Simulation summary

| Compound | Symmetry | System | Theory | Computed energy band gap [eV] | measured |
|---|---|---|---|---|---|
| Pt4Ag3 | I4/mmm | - | HISS | 0.00 | - |
| LaKSSe | R3m | - | SCAN0 | 4.12 | - |
| AlV₂C MAX phase | - | (10-10) plane strained biaxially by -1.5% | DFT-HSE06 | 0.00 | unstrained AlV2C (MAX phase, P63/mmc): band gap = 0 eV (a metal, no gap) |
| Fe2Al | I4/mcm | - | HISS | 0.00 | - |